TcTi₆Zr₂ [P-31m] by r²SCAN -> magnetic moment 0.00 μB per atom
Al₄Co₃Fe₃Si₂ [Imm2] by GGA-PBEsol -> magnetic moment 0.00 μB per atom
Bi2Te3-type In₂Te₃ [R-3m] by rev-vdW-DF2 -> magnetic moment 0.00 μB per atom
Al₁₄Mg₅Si₅P₂₄ [P1] by GGA-PBEsol -> magnetic moment 0.00 μB per atom
PrSrIO₆ [P-31c] by r²SCAN0 (remark: 4f moments left out) -> magnetic moment 0.00 μB per atom
GaSiAsSe [R3m] by vdW-DF3-opt2 -> magnetic moment 0.00 μB per atom
BaSr₅Zn₆C₁₂N₂₄ [C222] by HSEsol -> magnetic moment 0.00 μB per atom
Si11As4 [F-43m] by r²SCANh -> magnetic moment 0.00 μB per atom
FeNi6Zn [P4/mmm] by r²SCAN -> magnetic moment 0.82 μB per atom
AlZnCdCuTe₄ [I-4] by r²SCAN -> magnetic moment 0.00 μB per atom
TaSc₂C₃ [Immm] by r²SCAN -> magnetic moment 0.00 μB per atom
MoV₅N₆ [P-62m] by r²SCAN -> magnetic moment 0.00 μB per atom
FeMn₃ [Pm-3n] by r²SCAN -> magnetic moment 0.00 μB per atom
GaMg₉O₈ [P-3m1] by r²SCAN -> magnetic moment 0.00 μB per atom
Ga4GeS4 [Pa-3] by HSEsol -> magnetic moment 0.00 μB per atom
Al₇Ti₄B₂₄ [P6mm] by r²SCAN -> magnetic moment 0.00 μB per atom
Ti₃Zn₂O₈ [P31c] by r²SCANh -> magnetic moment 0.00 μB per atom
CdHgNi₂ [Fdd2] by r²SCAN -> magnetic moment 0.26 μB per atom
RuHoAsO [P4/nmm] by r²SCAN (remark: 4f moments left out) -> magnetic moment 0.00 μB per atom
ScOI [C2/m] by r²SCAN+rVV10 -> magnetic moment 0.00 μB per atom
HfBaP₂ [R-3m] by HSE -> magnetic moment 0.00 μB per atom
CuC₂N₃ [Cmcm] by r²SCAN+rVV10 -> magnetic moment 0.00 μB per atom
Ni₃CuO₄ [P4₁22] by r²SCAN+U+rVV10 -> magnetic moment 0.00 μB per atom
NbSiTe [P4/nmm] by r²SCAN+D4 -> magnetic moment 0.00 μB per atom